Computed values

Task: estimate the r2SCAN+rVV10 result for a W_Hf center in 1T-HfS₂.
Answer: closest tungsten–sulfur distance, charge state +1 2.31 Å, off-center displacement of W (charge state +1) 0.14 Å, closest tungsten–sulfur distance, charge state 0 2.46 Å, off-center displacement of W (charge state 0) 0.01 Å, closest tungsten–sulfur distance, charge state -1 2.51 Å and off-center displacement of W (charge state -1) 0.00 Å